La2CaBaTe4 (No. 10)
functional: r²SCAN+rVV10
mean Ba Bader volume: 27.6 Å^3
mean Ca Bader volume: 15.7 Å^3
mean La Bader volume: 25.2 Å^3
mean Te Bader volume: 47.2 Å^3

Sr2CuF7 (C2/c)
functional: DFT (r2SCAN)
mean Sr Bader volume: 16.6 Å^3
mean Cu Bader volume: 9.6 Å^3
mean F Bader volume: 15.4 Å^3

NiCu6Au5 (Cmmm)
functional: DFT (r2SCAN)
mean Ni Bader volume: 11.8 Å^3
mean Cu Bader volume: 11.1 Å^3
mean Au Bader volume: 17.8 Å^3

ZnPtY2 (No. 225)
functional: DFT (r2SCAN)
mean Y Bader volume: 15.7 Å^3
mean Pt Bader volume: 32.5 Å^3
mean Zn Bader volume: 22.9 Å^3

LaCoGe2 (Cmmm)
functional: DFT (r2SCAN)
mean La Bader volume: 21.6 Å^3
mean Co Bader volume: 13.9 Å^3
mean Ge Bader volume: 21.1 Å^3

Ti2Bi3Sb (Fmm2)
functional: DFT (r2SCAN)
mean Ti Bader volume: 12.9 Å^3
mean Bi Bader volume: 29.1 Å^3
mean Sb Bader volume: 29.3 Å^3

SnAgP14 (No. 62)
functional: DFT (r2SCAN)
mean Ag Bader volume: 22.4 Å^3
mean Sn Bader volume: 28.6 Å^3
mean P Bader volume: 21.4 Å^3

Ru6Mn5Si (No. 71)
functional: DFT (r2SCAN)
mean Mn Bader volume: 10.1 Å^3
mean Ru Bader volume: 16.2 Å^3
mean Si Bader volume: 10.4 Å^3